Simulation summary

| formula | symmetry | case | method | formation energy [eV per atom] |
|---|---|---|---|---|
| TlCaBr3 | Pnma | - | HSEsol | -1.7 |
| tetragonal MnNbO<sub>4</sub> | #109 | - | r2SCAN+rVV10 | -2.6 |
| orthorhombic Li<sub>2</sub>CrCl<sub>2</sub>F<sub>2</sub> | #43 | - | r2SCAN+U | -2.3 |
| Cu2GaAlS4 | P-4m2 | - | r2SCANh | -0.9 |
| AgCdF5 | P-1, No. 2 | - | r²SCAN | -1.7 |
| orthorhombic Nb<sub>4</sub>O<sub>9</sub>I<sub>2</sub> | #44 | - | r²SCAN | -2.5 |
| Ca1 N2 Sn1 | I-42d | no spin | r²SCAN | -0.6 |
| cubic Rb<sub>2</sub>HgNiCl<sub>6</sub> | #225 | - | r2SCAN+rVV10 | -1.5 |
| monoclinic CaAlH<sub>5</sub> | #15 | - | GGA-PBE | -0.2 |
| tetragonal LaTaO<sub>4</sub> | #88 | - | HSE06 | -3.3 |
| trigonal Y<sub>3</sub>CrO<sub>4</sub>Se<sub>2</sub> | #164 | - | r2SCAN+rVV10 | -3.0 |
| hexagonal Zr<sub>2</sub>Be<sub>3</sub>Si | #187 | - | r²SCAN | -0.5 |